Task: estimate the TPSS result for ordered GaAs₀.₂₅Sb₀.₇₅ [Pmm2, #25].
Answer: theoretical VBM–CBM gap 0.00 eV
As measured, GaAs0.25Sb0.75 (alloy, F-43m) has a band gap of 0.68 eV (polycrystal, 300 K, optical).

Task: estimate the GW (G₀W₀@HSE06) result for W₂CrSe₄Te₂ [P3m1, #156] (-2.4% uniaxial strain along [0001]) (remark: not the ground state; doubtful: the differences between the cells may be largely numerical noise or rounding).
Answer: theoretical VBM–CBM gap 0.96 eV

Task: estimate the SCAN result for KIBr₂ [R-3m, #166].
Answer: theoretical VBM–CBM gap 1.91 eV

Q: What does HSE06 give for CdZn₅S₄Se₂ [P3m1, #156] (at 2 GPa)?
A: The theoretical VBM–CBM gap is 2.59 eV.